compound, case, theory, harmonic vibrational wavenumber ν̃ [cm^-1], harmonic wavenumber with deuterium substituted for hydrogen [cm^-1]
otherwise H-terminated Si(110), "band of the scissor of SiH2 bonded to two Si (one mode per cell) at the reacting site before the step Si2H5* → SiH* + SiH4(g) (at two bonded surface atoms (Si-Si2H5 and Si-H)), lateral cell size 1.3 nm²", r2SCAN+rVV10, 911, 662